Calculated properties

formula & symmetry & theory & result \\
\hline
Ti6CO2 & Pnnm & r²SCAN & mean Bader effective charge QB of Ti 0.85 e; mean Bader effective charge QB of C -2.17 e; mean Bader effective charge QB of O -1.48 e \\
hexagonal potassium bismuthide & P6_3/mmc & r2SCAN+rVV10 & mean Bader effective charge QB of K 0.69 e; mean Bader effective charge QB of Bi -2.08 e \\
Fr2SiP2 & Ibam & r2SCAN+rVV10 & mean Bader effective charge QB of Fr 0.75 e; mean Bader effective charge QB of Si 1.90 e; mean Bader effective charge QB of P -1.70 e \\
In2NpBr4F2 & C2/m & r2SCAN+rVV10 & mean Bader effective charge QB of In 0.81 e; mean Bader effective charge QB of Np 2.37 e; mean Bader effective charge QB of Br -0.63 e; mean Bader effective charge QB of F -0.73 e \\
Sr4Sn4O11 & Pm & r²SCAN & mean Bader effective charge QB of Sr 1.61 e; mean Bader effective charge QB of Sn 2.23 e; mean Bader effective charge QB of O -1.40 e \\
La3PdCu2In3 & P-62m & r²SCAN & mean Bader effective charge QB of La 1.35 e; mean Bader effective charge QB of Pd -1.09 e; mean Bader effective charge QB of Cu -0.98 e; mean Bader effective charge QB of In -0.34 e \\
C12H17Cl2N2O3Re & P1 & r2SCAN+rVV10 & mean Bader effective charge QB of N -1.21 e; mean Bader effective charge QB of H 0.08 e; mean Bader effective charge QB of Re 2.23 e; mean Bader effective charge QB of C 0.27 e; mean Bader effective charge QB of O -1.08 e; mean Bader effective charge QB of Cl -0.59 e \\
monoclinic titanium tetrabromide & - & r2SCAN+rVV10 & mean Bader effective charge QB of Ti 1.86 e; mean Bader effective charge QB of Br -0.46 e \\
LaYCu10 & Pmmm & r²SCAN & mean Bader effective charge QB of La 1.47 e; mean Bader effective charge QB of Y 1.75 e; mean Bader effective charge QB of Cu -0.32 e \\
Ag6SeSF2 & P1 & r²SCAN & mean Bader effective charge QB of Ag 0.44 e; mean Bader effective charge QB of Se -0.42 e; mean Bader effective charge QB of S -0.70 e; mean Bader effective charge QB of F -0.76 e \\
Hf2Cr3Ir & P6_3/mmc & r²SCAN & mean Bader effective charge QB of Hf 1.37 e; mean Bader effective charge QB of Cr -0.12 e; mean Bader effective charge QB of Ir -2.39 e \\
La3Cu2Ag2 & C2/m & r²SCAN & mean Bader effective charge QB of La 1.33 e; mean Bader effective charge QB of Cu -0.81 e; mean Bader effective charge QB of Ag -1.19 e \\
Ta3AuN & Cmcm & r²SCAN & mean Bader effective charge QB of Ta 1.15 e; mean Bader effective charge QB of Au -1.55 e; mean Bader effective charge QB of N -1.89 e \\
Ca2Ag3In5 & Cmc21 & r²SCAN & mean Bader effective charge QB of Ca 1.38 e; mean Bader effective charge QB of Ag -0.77 e; mean Bader effective charge QB of In -0.09 e \\
Ca5Rh2Au2 & Cmce & r²SCAN & mean Bader effective charge QB of Ca 1.32 e; mean Bader effective charge QB of Rh -1.83 e; mean Bader effective charge QB of Au -1.46 e \\
potassium trichlorostannate & R3c & r2SCAN+rVV10 & mean Bader effective charge QB of K 0.88 e; mean Bader effective charge QB of Sn 1.30 e; mean Bader effective charge QB of Cl -0.72 e \\
Ti3FeRu4 & P4/mmm & r²SCAN & mean Bader effective charge QB of Ti 1.45 e; mean Bader effective charge QB of Fe 0.52 e; mean Bader effective charge QB of Ru -1.22 e \\
Tl2U3WO12 & P-1 & r2SCAN+U & mean Bader effective charge QB of Tl 0.83 e; mean Bader effective charge QB of U 2.96 e; mean Bader effective charge QB of W 3.26 e; mean Bader effective charge QB of O -1.15 e \\
SrIr4SnP2 & P4/mmm & r²SCAN & mean Bader effective charge QB of Sr 1.46 e; mean Bader effective charge QB of Ir -0.56 e; mean Bader effective charge QB of Sn 1.02 e; mean Bader effective charge QB of P -0.12 e \\
Mg2Ir3PtSi4 & P-4m2 & r²SCAN & mean Bader effective charge QB of Mg 1.65 e; mean Bader effective charge QB of Ir -2.36 e; mean Bader effective charge QB of Pt -1.40 e; mean Bader effective charge QB of Si 1.30 e \\
zinc diselenite & C2/c & r²SCAN & mean Bader effective charge QB of Zn 1.46 e; mean Bader effective charge QB of Se 2.09 e; mean Bader effective charge QB of O -1.13 e \\
Ba6SnNb4O18 & R-3m & r²SCAN & mean Bader effective charge QB of Ba 1.61 e; mean Bader effective charge QB of Sn 2.56 e; mean Bader effective charge QB of Nb 2.79 e; mean Bader effective charge QB of O -1.30 e \\
Fr3Cu3Ta2S8 & C2 & r2SCAN+rVV10 & mean Bader effective charge QB of Fr 0.84 e; mean Bader effective charge QB of Cu 0.47 e; mean Bader effective charge QB of Ta 1.97 e; mean Bader effective charge QB of S -0.98 e \\
Ca3InAs2N & Immm & r²SCAN & mean Bader effective charge QB of Ca 1.43 e; mean Bader effective charge QB of In 1.02 e; mean Bader effective charge QB of As -1.78 e; mean Bader effective charge QB of N -1.75 e \\